Calculated properties

formula; symmetry; system; method; remark; result
the reactant complex of the gas-phase ligand exchange TaF5 + SiCl(CH3)3 → TaClF4 + SiF(CH3)3; -; singlet; ωB97X-D3(BJ); -; "Si-F internuclear distance for the bond formed in going from reactants to products 3.27 Å; Mayer bond order (MBO) of the Si–F bond created during the reaction 0.00"
beryllium monoxide; P6_3mc; B4 structure, tensile axis ∥ [2-1-10], uniaxial stress state; r2SCAN; -; small-strain Young's modulus 413 GPa
amorphous HfO2 with 6.7 F per nm²; -; ligand transfer F* + AlCl3 → Cl* + AlFCl2, which hands Cl to a top Hf atom (originally bonded to 5 F and 1 O), 1.19 nm² cell; r2SCAN+rVV10; "not checked against measurements; one patch of a glass that a learned potential made; the surface is metastable, as it has a lower form"; "ΔE_ads before reaction (negative if bound) -2.24 eV; ΔE_rxn (separated reactants → separated products) 0.01 eV; energy of reaction from the isolated reactants to the adsorbed products, without desorption -2.12 eV; desorption energy of the gaseous reaction product 2.13 eV"
perovskite-type SrZrO3 with 2 La and 1 vacancy, both on the Sr sublattice, per 8 formula units; -; most stable of the arrangements considered, mechanically free, symmetry Pm; PBEsol; not checked against measurements; "lowest Γ-point optical phonon frequency (39-atom cell, no LO-TO splitting) 63 1/cm; maximum zone-center optical frequency ω_max for the 39-atom cell excluding LO-TO splitting 783 1/cm"
hafnium zirconate; Pc; Y at the Zr position, M_tot = 2 μ_B at q = +1, M_tot = 1 μ_B at q = 0; HISS; "the same atoms are lower as another defect; such values missed their lab check"; free-to-bound emission linewidth at 0 K (electron capture in charge state +1) 0.56 eV
titanium(IV) carbide; Fm-3m; Sb solute, element-rich limits at μ_i = μ_i(pure element) or where a vacancy formation energy reaches zero, other compounds neglected; RPBE on r2SCAN geometries; not checked against measurements; "Q_int (equilibrium, Ti-rich, from the most stable site) 8.28 eV; Q_int (equilibrium, C-rich, from the most stable site) 8.78 eV"
a single Cr adatom on Pt(100); -; -; RPBE; the same calculation in r2SCAN+rVV10 missed its lab check on barriers; "surface migration energy by the hopping mechanism, easiest direction 0.876 eV; adatom–substrate atom exchange barrier 0.385 eV"
C(ads) as an atomic adsorbate on Al-terminated NiAl(100); -; -; rev-vdW-DF2; this method missed its lab check; formation energy referenced to gas-phase CH4 and H2 1.03 eV